DFT results

Within r2SCAN with HSE06 band edges, antisite phosphorus on the indium sublattice (PIn) in indium aluminum phosphide (InAl2P3) (Cc, No. 9) (under the most favorable growth conditions for the defect) (remark: further charges may be stable) is found to have a formation energy with Fermi level at valence band top (charge +2) of -0.26 eV, a formation energy with Fermi level at valence band top (charge +1) of 0.77 eV and a formation energy with Fermi level at valence band top (charge 0) of 2.12 eV.
The (100) surface of GaCr4S8 (F-43m) (ending in 2 S over Cr2S2) was studied in r2SCAN, where its tensile surface stress averaged over directions equals 0.9 N/m.
Within r2SCAN with HSE06 band edges, antisite arsenic on the silicon sublattice (AsSi) in chalcopyrite CdSiAs2 is found to have a zero phonon line (hole capture at charge 0) of 1.01 eV, a relaxation energy (hole capture at charge 0) of 0.15 eV, a mean phonon energy (hole capture at charge 0) of 28 meV, a lower bound on the Huang Rhys factor (hole capture at charge 0) of 5.2, a classical barrier to nonradiative capture (hole capture at charge 0) of 1.29 eV and an emission peak if radiative (hole capture at charge 0) of 0.86 eV.
B on Si's site next to Ga on Si's site in alpha-quartz SiO2 (P3221) was studied in r2SCAN (remark: the host may rearrange around B_Si–Ga_Si(0)), where its binding energy (positive if they attract) (B_Si(0) + Ga_Si(0) → B_Si–Ga_Si(0)) equals 0.82 eV.